First-principles data

r²SCAN+rVV10 predicts that HfO₂, tetragonal, S.G. P42/nmc, cation sites 6.25% Sc and 3.12% Mo (stress-free, Hf₂₉Sc₂MoO₆₄ SQS supercell, one configuration) has a Z*(Sc), mean of 4.03 e, a Z*(Hf), mean of 5.29 e, a Z*(Mo), mean of 5.83 e and a Z*(O), mean of -2.62 e.

r²SCAN+rVV10 predicts that P21/c monoclinic ZrO₂ with cation-site Sc (6.25%) and anion-site Cl (3.12%) (stress-free, Zr₃₀Sc₂O₆₂Cl₂ SQS supercell, one configuration) has a Z*(Sc), mean of 3.88 e, a Z*(Zr), mean of 5.30 e, a Z*(O), mean of -2.65 e and a Z*(Cl), mean of -1.21 e.